Computed values

Compound & Symmetry & Case & Method & Result \\
\hline
orthorhombic Mo$_{2}$CoB$_{2}$ & Immm & +1% biaxial strain parallel to (001) & PET-OMAD-S (machine-learned potential) & energy relative to the unstrained cell 3.217 meV/atom; mean in-plane stress, positive in tension 5.102 GPa \\
rhombohedral CoPdGe$_{4}$ & R-3m & -3% biaxial strain parallel to (0001) & PET-OMat-S (machine-learned potential) & energy relative to the unstrained cell 15.47 meV/atom; mean in-plane stress, positive in tension -4.964 GPa \\
orthorhombic InTaO$_{4}$ & Cmmm & ε_[100] = +2%, uniaxial & r2SCAN & energy relative to the unstrained cell 6.337 meV/atom; uniaxial stress, positive in tension 8.474 GPa \\
InSnSb & P63mc & -1.2% uniaxial strain along [0001] & PBEsol & energy relative to the unstrained cell 0.410 meV/atom; uniaxial stress, positive in tension -0.403 GPa \\
monoclinic GaAl$_{5}$P$_{5}$As & Cm & (001) plane strained biaxially by +2%, remaining dimensions unchanged & GFN1-xTB (tight binding) & energy relative to the unstrained cell 8.200 meV/atom; mean in-plane stress, positive in tension 2.925 GPa \\
Ga2TeSe & P-6m2 & +2.4% uniaxial strain along [11-20] & LDA & energy relative to the unstrained cell 3.128 meV/atom; uniaxial stress, positive in tension 1.663 GPa \\
tetragonal MgCdSe$_{2}$ & P-4m2 & (100) plane strained biaxially by +1.5%, remaining dimensions unchanged & PET-OMat-S (machine-learned potential) & energy relative to the unstrained cell 3.902 meV/atom; mean in-plane stress, positive in tension 1.427 GPa \\
Ba3SrNb2O9 & P-3m1 & -3% biaxial strain in the (10-10) plane & r²SCAN+D3(BJ)+SOC & energy relative to the unstrained cell 16.61 meV/atom; mean in-plane stress, positive in tension -5.867 GPa \\